Calculated properties

According to r2SCAN+U, Na2MnI2Br2 [Cmmm] has a formation energy of -1.39 eV per atom. According to r2SCAN+rVV10, monoclinic KSeO2Cl [#11] has a formation energy of -1.33 eV per atom. At the r2SCAN+rVV10 level, orthorhombic RbTlCrO4 [#62] shows a formation energy of -1.87 eV per atom. Measurements on AlP (F-43m) find a formation enthalpy of -39.8 kcal/mol (298 K). According to r2SCAN, wurtzite aluminum phosphide has a formation energy of -0.74 eV per atom. According to r2SCAN, tetragonal ordered Mg0.5Cd0.5Pd [#123] has a formation energy of -0.59 eV per atom. According to r2SCAN+rVV10, orthorhombic CdTi2O5 [#63] has a formation energy of -2.83 eV per atom. At the optB86b-vdW level, rhombohedral Bi2TeBr [#166] shows a formation energy of -0.34 eV per atom. According to r2SCAN, monoclinic LiBeH3 [#5] has a formation energy of -0.27 eV per atom. At the r2SCAN level, triclinic Hg3Ge3Si5O17 [#1] shows a formation energy of -2.18 eV per atom. At the r2SCAN level, TaOsAl [P4/nmm] shows a formation energy of -0.53 eV per atom. As measured, RbF (Fm-3m) has a formation enthalpy of -133 kcal/mol, or -2.88 eV/atom (298 K). At the r2SCAN level, hexagonal rubidium fluoride [#194] shows a formation energy of -2.85 eV per atom. At the r2SCAN+rVV10 level, rhombohedral BaPb2Bi2Sb2 [#166] shows a formation energy of -0.42 eV per atom. According to r2SCAN, Li2MgSnTe4 [I-4] has a formation energy of -0.80 eV per atom. At the r2SCAN+rVV10 level, CsIBr2 [Pbam] shows a formation energy of -1.09 eV per atom. According to r2SCAN+rVV10, monoclinic SnGeOF2 [#12] has a formation energy of -1.93 eV per atom. In experiments on GaSe (phase not stated), the formation enthalpy is -161.2 kJ/mol, or -0.8354 eV/atom. According to r2SCAN+D4, 2H β-gallium selenide has a formation energy of -0.68 eV per atom. When LaCl3 (P63/m) is measured, the formation enthalpy is -1072.2 kJ/mol (298 K). According to r2SCAN+rVV10, cubic lanthanum chloride [#221] has a formation energy of -2.66 eV per atom. Experiment gives LiBH4 (Pnma) a formation enthalpy of -184 kJ/mol (298 K). According to r2SCAN+rVV10, high-temperature lithium borohydride has a formation energy of -0.33 eV per atom. According to r2SCAN, trigonal Pb2(BF4)F3 [#157] has a formation energy of -2.72 eV per atom. At the r2SCAN level, rhombohedral CsKTa2S6 [#160] shows a formation energy of -1.19 eV per atom. At the r2SCAN+rVV10 level, Zn3SiAs2Te2 [C2] shows a formation energy of -0.32 eV per atom. According to rev-vdW-DF2, tetragonal cuprous aluminum tetrachloride [#112] has a formation energy of -1.33 eV per atom. According to r2SCAN+rVV10, trigonal Ni2HfTe2 [#164] has a formation energy of -0.50 eV per atom. At the r2SCAN level, Li2V3Os3 [R32] shows a formation energy of 0.00 eV per atom. According to PBEsol, cubic LaRh3B [#221] has a formation energy of -0.68 eV per atom. At the PBEsol level, cubic Lu2OsAu [#225] shows a formation energy of -0.51 eV per atom. At the rev-vdW-DF2 level, rhombohedral TeCl6 [#148] shows a formation energy of -0.52 eV per atom. According to r2SCAN, monoclinic KLaHf2O6 [#8] has a formation energy of -3.53 eV per atom. At the r2SCAN level, tetragonal K2ZrMoN4 [#82] shows a formation energy of -0.92 eV per atom. According to r2SCAN+rVV10, hexagonal K3BaSbTe [#187] has a formation energy of -1.09 eV per atom. At the r2SCAN level, tetragonal Y2ScSi2 [#127] shows a formation energy of -0.83 eV per atom. According to r2SCAN+D4, rhombohedral Lu2BiSbO6 [#146] has a formation energy of -2.58 eV per atom.